crystal & functional & result \\
\hline
substitutional defect Ti_S in an unsupported 2H-MoS$_2$ sheet one monolayer thick & HSE06 & charge state with the lowest formation energy at midgap E$_F$ 0.00 e; most positive stable charge state 1 e; lower limit of the stable charge-state range -1 e \\
substitutional defect Ga_Se in an unsupported 2H-WSe$_2$ sheet one monolayer thick & dielectric-dependent range-separated hybrid r2SCAN & charge state with the lowest formation energy at midgap E$_F$ 0.00 e; most positive stable charge state 1 e; lower limit of the stable charge-state range -1 e \\
substitutional defect Zr_W in an unsupported 2H-WS$_2$ sheet one monolayer thick & dielectric-dependent range-separated hybrid r2SCAN & charge state with the lowest formation energy at midgap E$_F$ -1 e; most positive stable charge state 1 e; lower limit of the stable charge-state range -2 e \\
substitutional defect Sc_Mo in an unsupported 2H-MoSe$_2$ sheet one monolayer thick & rev-vdW-DF2 & charge state with the lowest formation energy at midgap E$_F$ -1 e \\
vanadium on Mo's site in free-standing monolayer 2H-MoTe$_2$ & rev-vdW-DF2 & charge state with the lowest formation energy at midgap E$_F$ -1 e \\
an adatom of S on free-standing monolayer h-BN & dielectric-dependent range-separated hybrid r2SCAN & charge state with the lowest formation energy at midgap E$_F$ 0.00 e; most positive stable charge state 1 e; lower limit of the stable charge-state range -1 e \\